Li3ClI2 (Imm2), neutral I vacancy, 30-atom cell, from the pure elements
functional: DFT-r2SCAN
ΔE$_{f}$: 4.02 eV

trigonal Fe$_{2}$Si (iron silicide) (P$\bar{3}$m1, #164)
functional: DFT-PBEsol
electronic DOS in a window of about ±0.4 eV centered on the Fermi energy: 0.674 states/eV per atom
spin polarization near the Fermi level: 22.90 %
largest local magnetic moment (spin contribution): 2.551 μB

Hg6S2Se3Te (P-4m2), neutral S vacancy, 24-atom cell, from the pure elements
functional: PET-MAD-S 1.6+D3(BJ) (machine-learned potential)
ΔE$_{f}$: 1.24 eV

tetragonal Sr$_{2}$BiF$_{2}$ (strontium bismuth fluoride) (I4/mmm, #139)
functional: HSEsol
calculated bandgap energy: 0.00 eV

Fe$_{4}$Al$_{3}$ intermetallic, (001) film, about 10 Å thick ({100} on the underlying cubic axes), with Ga for the outermost Al
functional: DFT (LDA)
calculated bandgap energy: 0.00 eV

rhombohedral La$_{8}$SbP$_{3}$Te$_{4}$ (R$\bar{3}$m, #166), neutral Te-site vacancy (VTe) (site 1 of 2), 32-atom cell, from the pure elements
functional: DFT-r2SCAN
ΔE$_{f}$: 4.24 eV

CsRb2IrO4 (I-4m2), F substituting for O, 1 in 16
functional: DFT-r2SCAN
substitution energy E$_{sub}$: -2.13 eV

NaHS (R3m)
functional: DFT-HSE06
atomic volume: 17.3 Å³/atom

orthorhombic HgSe (mercury selenide) (Pmmn, #59), (001) facet, 19.2 Å film
functional: DFT-PBEsol
calculated bandgap energy: 0.00 eV
lab value: bulk HgSe (F-43m): band gap = 0.0 eV (zero-gap material)

rhombohedral Sn$_{4}$SbP$_{2}$ (R$\bar{3}$m, #166)
functional: DFT-r2SCAN
remark: without LO-TO splitting
top zone-centre optical mode: 216 cm-1

tetragonal FeNiCu$_{2}$ intermetallic (P4mm, #99)
functional: PET-OMat-S (machine-learned potential)
elastic constant C$_{44}$: 94.59 GPa
ν$_{H}$: 0.319
longitudinal wave speed c$_{L}$ in a polycrystal: 5.176 km/s
polycrystalline transverse sound velocity: 2.670 km/s
Debye temperature (elastic): 394.2 K

PtAg$_{3}$Zn$_{4}$ intermetallic, (110) film, about 8 Å thick, with Au for the outermost Ag
functional: DFT-HSE06
E$_{vac}$ − E$_{F}$: 4.65 eV

TaNb5Ru6 (Immm)
functional: DFT-PBEsol
softest optical mode frequency at q = 0 (negative if unstable): 53.52 cm-1

orthorhombic PbClBr (Pnma, #62), (110) facet, 7.8 Å film
functional: DFT-HSE06
electron affinity (EA): 3.13 eV

Sc$_{6}$Sn$_{2}$O (scandium tin oxide), (0001) film, about 10 Å thick (on the ordered crystal's own axes), with Y for the outermost Sc
functional: optB88-vdW
calculated bandgap energy: 0.00 eV

monoclinic Mg$_{2}$Ir$_{3}$Zn$_{6}$ intermetallic (C2/m, #12)
functional: DFT-r2SCAN
electronic DOS in a window of about ±0.4 eV centered on the Fermi energy: 0.372 states/eV per atom